With PBEsol ΔSCF on r²SCAN+rVV10 geometries, we obtain for a C atom (bonded to 2 H, C and Ga; one of 2 alike) of intact adsorbed GaEt3 on surface-hydroxylated m-HfO2(-111) (2.3 OH_t and 2.3 OH_br per nm²) (coverage 0.76 per nm²) (remark: not checked against measurements) a core-level C 1s binding-energy shift (relative to C bonded to 2 H, C and Ga in gaseous GaEt3) of -1.23 eV.
Calculations on a C atom (bonded to 3 H and C; 3.8 Å above the adsorbate-free surface's top heavy atom) of intact adsorbed acetylacetone (enol) on p(2×1)-O/Mo(110) (0.5 ML, threefold hollow) (coverage 0.89 per nm²) with RPBE ΔSCF on r²SCAN+rVV10 geometries (remark: not checked against measurements; at best metastable, as a reacted form is lower; the hole is probably overscreened in this small cell) yield a core-level C 1s binding-energy shift (relative to C bonded to 3 H and C in gaseous Hacac, 1.49 Å from its heavy neighbour, after adding the adsorbate-free surface's work function) of -0.57 eV.
With RPBE ΔSCF on r²SCAN+rVV10 geometries, we obtain for a C atom (in C4H4S; bonded to H and C, and to 3 Ru of the surface) of reacted thiophene (rearranged) on clean Ru(0001) surface (coverage 0.99 per nm²) (remark: not checked against measurements; other products may be lower) a core-level C 1s binding-energy shift (relative to C bonded to H, C and S in gaseous thiophene, after adding the adsorbate-free surface's work function) of -1.58 eV.
With PBEsol ΔSCF on r²SCAN+rVV10 geometries, we obtain for a C atom (bonded to H, C and S, and to Si of the surface; one of 2 alike) of intact adsorbed thiophene on bare Si(100) in the p(2×2) buckled-dimer reconstruction (coverage 0.85 per nm²) (remark: not checked against measurements) a core-level C 1s binding-energy shift (relative to C bonded to H, C and S in gaseous thiophene) of -1.10 eV.
With PBEsol ΔSCF on r²SCAN+rVV10 geometries, we obtain for a C atom (bonded to 3 H and C; one of 2 alike) of intact adsorbed iPrOH on bare Ir(111) (coverage 0.98 per nm²) (remark: not checked against measurements) a core-level C 1s binding-energy shift (relative to C bonded to 3 H and C in gaseous iPrOH, after adding the adsorbate-free surface's work function) of -0.67 eV.
With r²SCAN ΔSCF on r²SCAN+rVV10 geometries, we obtain for a C atom (in C10H14IrO4; bonded to H and 2 C; C-C 1.40 Å) of the adsorbed product of the step O-H* + Ir(acac)3 → O-Ir(acac)2* + Hacac on hydroxylated α-Al2O3(0001), with 15.3 bridging OH per nm² (coverage 0.73 per nm²) (remark: not checked against measurements; the product may have lower forms) a core-level C 1s binding-energy shift (relative to C bonded to H and 2 C in gaseous Ir(acac)3) of -0.63 eV, an initial-state part of the C 1s shift (relative to C bonded to H and 2 C in gaseous Ir(acac)3) of 0.05 eV and a final-state (screening) part of the C 1s shift (relative to C bonded to H and 2 C in gaseous Ir(acac)3) of -0.68 eV.
Calculations on a C atom (in C3H10N, which has no bond to the surface; bonded to 2 H, N and C) of reacted HNEtMe (turned into C3H10N (with H from the slab, with no bond to the surface)) on α-cristobalite SiO2(101) with 4.9 single silanols per nm² (coverage 0.61 per nm²) with PBEsol ΔSCF on r²SCAN+rVV10 geometries (remark: not checked against measurements; other products may be lower) yield a core-level C 1s binding-energy shift (relative to C bonded to 2 H, N and C in gaseous HNEtMe) of 0.71 eV.
Calculations on a C atom (bonded to 3 H and C; one of 2 alike) of intact adsorbed iPrOH on clean RuAl(110) surface (coverage 1.00 per nm²) with RPBE ΔSCF on r²SCAN+rVV10 geometries (remark: not checked against measurements) yield a core-level C 1s binding-energy shift (relative to C bonded to 3 H and C in gaseous iPrOH, after adding the adsorbate-free surface's work function) of -1.15 eV.